Calculated properties

When ordered Mg0.4Zn0.6O in Cm (at the lattice parameters of Cd2Zn3O5) is calculated with DFT-HSE06, the mean distance to the nearest neighbour is 2.054 Å and the mean distance from the Mg site to its 4 nearest neighbours is 2.057 Å.

We ran DFT-r2SCAN on D022 VNi3 in I4/mmm (+1.5% biaxial strain in the (001) plane, other dimensions held) and found that its mean distance to the nearest neighbour is 2.505 Å, its shortest distance from Ni to its first shell of neighbours is 2.505 Å and its longest distance from Ni to its first shell of neighbours is 2.513 Å.

We ran DFT-PBEsol on Ca2ScS3 in P-3m1 (on the lattice of Ca2YS3) and found that its mean distance to the nearest neighbour is 2.750 Å and its mean distance from the Sc site to its 6 nearest neighbours is 2.684 Å.

We ran DFT-HSE06 on the francium potassium bromide FrK3Br4 in Cmmm (at the lattice parameters of FrK3Cl4) and found that its mean distance to the nearest neighbour is 3.215 Å and its mean distance from the Br site to its 6 nearest neighbours is 3.296 Å.

When C3Si2Ti in Pmm2 (at the lattice parameters of ZrSi2C3) is calculated with DFT-r2SCAN, the mean distance to the nearest neighbour is 1.968 Å and the mean distance from the Ti site to its 4 nearest neighbours is 2.073 Å.

When ordered Hf0.5Ti0.25Zr0.25N in P2/m (at the lattice parameters of Hf2TiNbN4) is calculated with DFT-r2SCAN, the mean distance to the nearest neighbour is 2.206 Å and the mean distance from the Zr site to its 6 nearest neighbours is 2.242 Å.

When wurtzite cadmium(II) selenide in P63mc (sheared by +2.25% between the [1-100] and [0001] axes) is calculated with DFT-r2SCAN, the mean distance to the nearest neighbour is 2.654 Å, the shortest distance from Se to its first shell of neighbours is 2.653 Å and the longest distance from Se to its first shell of neighbours is 2.661 Å.

When F3O4PSn3 in P1 (at the lattice parameters of Ge3PO4F3) is calculated with DFT-PBEsol, the mean distance to the nearest neighbour is 1.846 Å and the mean distance from the Sn site to its 3 nearest neighbours is 2.172 Å.

We ran r2SCAN+D3(BJ) on Mo2S2SeTe in Cm (+2% biaxial strain in the (100) plane, other dimensions held) and found that its mean distance to the nearest neighbour is 2.494 Å, its shortest distance from S to its first shell of neighbours is 2.427 Å and its longest distance from S to its first shell of neighbours is 2.438 Å.

When intermetallic PtAu2Zn3 in P4/mmm (at the lattice parameters of NiAu2Zn3) is calculated with DFT-r2SCAN, the mean distance to the nearest neighbour is 2.636 Å and the mean distance from the Pt site to its 8 nearest neighbours is 2.598 Å.

We ran DFT-PBEsol on B3 magnesia (at the lattice parameters of ZnO) and found that its mean distance to the nearest neighbour is 1.970 Å and its mean distance from the Mg site to its 4 nearest neighbours is 1.970 Å.

When the magnesium bismuth hafnium oxide MgBi2HfO6 in R3 (sheared by +1.5% between the [11-20] and [0001] axes) is calculated with DFT-HSE06, the mean distance to the nearest neighbour is 2.074 Å, the shortest distance from O to its first shell of neighbours is 2.019 Å and the longest distance from O to its first shell of neighbours is 2.654 Å.

We ran DFT-r2SCAN on C3HfN3Zr5 in P3m1 (at the lattice parameters of HfNb5C3N3) and found that its mean distance to the nearest neighbour is 2.211 Å and its mean distance from the Zr site to its 6 nearest neighbours is 2.237 Å.

When Ge2Pb5S5Se2 in R3m (at the lattice parameters of Pb5Sn2S5Se2) is calculated with DFT-HSE06, the mean distance to the nearest neighbour is 2.844 Å and the mean distance from the Ge site to its 6 nearest neighbours is 2.907 Å.

We ran DFT-PBEsol on CaCo2Ge2 in I4/mmm (on the lattice of BaCo2Ge2) and found that its mean distance to the nearest neighbour is 2.530 Å and its mean distance from the Ca site to its 22 nearest neighbours is 3.613 Å.

When intermetallic NiPd5Ag2 in P2/m (at the lattice parameters of Pd5PtAg2) is calculated with DFT-r2SCAN, the mean distance to the nearest neighbour is 2.717 Å and the mean distance from the Ni site to its 12 nearest neighbours is 2.740 Å.

When intermetallic RhAu2Zn3 in P4/mmm (at the lattice parameters of RhNi2Zn3) is calculated with DFT-r2SCAN, the mean distance to the nearest neighbour is 2.494 Å and the mean distance from the Au site to its 14 nearest neighbours is 2.695 Å.

We ran DFT-r2SCAN on intermetallic Cd2Zn3Al in R-3m (at the lattice parameters of Mg2Zn3Al) and found that its mean distance to the nearest neighbour is 2.754 Å and its mean distance from the Cd site to its 16 nearest neighbours is 3.089 Å.

When C3N2V6 in C2/m (at the lattice parameters of Ti6C3N2) is calculated with DFT-r2SCAN, the mean distance to the nearest neighbour is 1.983 Å and the mean distance from the V site to its 5 nearest neighbours is 2.113 Å.

When the cesium lead thallium chloride CsPbTlCl6 in P312 ((11-20) plane strained biaxially by +2%, remaining dimensions unchanged) is calculated with DFT-r2SCAN, the mean distance to the nearest neighbour is 2.761 Å, the shortest distance from Pb to its first shell of neighbours is 2.906 Å and the longest distance from Pb to its first shell of neighbours is 2.930 Å.

We ran DFT-r2SCAN on Ag2Ni2AsP in P4mm (on the lattice of Rh2Ni2AsP) and found that its mean distance to the nearest neighbour is 2.294 Å and its mean distance from the Ag site to its first shell of neighbours is 2.726 Å.

We ran DFT-r2SCAN on Li2MgI4 in Cmmm (on the lattice of Li2CdI4) and found that its mean distance to the nearest neighbour is 2.969 Å and its mean distance from the Mg site to its 6 nearest neighbours is 2.950 Å.

We ran DFT-r2SCAN on KZrSbO5 in C2/c (on the lattice of KZrPO5) and found that its mean distance to the nearest neighbour is 1.961 Å and its mean distance from the Sb site to its 4 nearest neighbours is 1.853 Å.

When Al6AsN4P in P3m1 (at the lattice parameters of Ga6N4PAs) is calculated with DFT-r2SCAN, the mean distance to the nearest neighbour is 2.014 Å.